Computed values

Calculations on the (110) face of VZr4CN4 (No. 107) (9.0 Å thick layer) with r2SCAN yield a net magnetization of 0.2 Bohr magnetons per atom.
Calculations on Ta6W5Co intermetallic (No. 71) with HSE12 yield a density of states N(E) averaged over approximately EF ± 0.4 eV of 0.438 states/eV per atom.
With PET-MAD-S 1.6 (machine-learned potential), we obtain for a neutral tellurium monovacancy (VTe) (site 3 of 5) in ordered GeS0.125Se0.25Te0.625 (No. 1) (supercell size: 48 atoms, reference: pure elements) a formation enthalpy of 2.3 eV.
With TASK, we obtain for FrCs2NbO4 (I-42m) (remark: doubtful) a hole effective mass (harmonic mean over directions) of 5.000 m0.
With PBEsol, we obtain for CsIF (No. 139) a Debye characteristic temperature from elastic data of 125.9 K.
With HSE06, we obtain for a neutral aluminum monovacancy (VAl) (site 2 of 4) in ScHf3Al8 intermetallic (No. 156) (supercell size: 36 atoms, reference: pure elements) (remark: doubtful: it includes the strain energy of another functional's geometry) a formation enthalpy of 2.2 eV.
With r2SCAN, we obtain for ordered Cs2La2Bi2Se0.5S0.5 (No. 65) a volumetric mass density of 5.330 g/cc, an average distance from each atom to its closest neighbor of 3.249 Å, a lattice parameter a of 8.042 Å, a length of lattice vector b of 19.60 Å, a lattice parameter c of 8.042 Å and a mean S–neighbor distance (4 nearest neighbors) of 2.803 Å.
Calculations on In substituting for Zn in MgHfZn2 (Fm-3m) (1 in 16) with r2SCAN+SOC yield a substitution energy E_sub of 0.5 eV.
With HSE06, we obtain for MgTb (Pm-3m) a calculated band-gap energy of 0.0 eV.
Calculations on a neutral Sb-on-Pd antisite (12-fold site) in Pd6SnSb2 (P-62m) (27-atom cell) with HSE06 yield a density of states N(E) averaged over approximately EF ± 0.4 eV of 0.324 states/eV per atom.
With N12, we obtain for the (11-20) surface of In2CuAu3Sn3 (P3m1) (9.2 Å film) (remark: doubtful: it includes the strain energy of another functional's geometry) a surface energy per unit area of 0.5 J m-2.
With PBEsol, we obtain for Au3CuIn2Sn6 intermetallic (No. 164) a bulk modulus B0 of 63 GPa.
With LDA, we obtain for the (100) surface of CaMnOS (Cmc21) (9.4 Å film) (remark: not the ground state) a net magnetization of 1.2 Bohr magnetons per atom.
Calculations on the (0001) surface of AcAt3 (P63/m) (9.8 Å film) with HSE06 yield an average distance from each atom to its closest neighbor of 3.397 Å, a film thickness (nucleus to nucleus) of 8.172 Å and a smallest interatomic separation of 3.362 Å.
Calculations on the (11-20) face of cesium calcium indium bromide CsCaInBr6 (No. 149) (10.8 Å thick layer) with HSE06 yield an average distance from each atom to its closest neighbor of 2.761 Å, a film thickness (nucleus to nucleus) of 10.91 Å and a smallest interatomic separation of 2.516 Å.
Calculations on the (001) face of CoAl (cobalt aluminide) (No. 198) (6.8 Å thick layer) with LDA yield a density of states N(E) averaged over approximately EF ± 0.2 eV of 1.070 states/eV per atom, a spin polarization near EF of -50.01 % and a maximum local spin moment of 0.782 Bohr magnetons.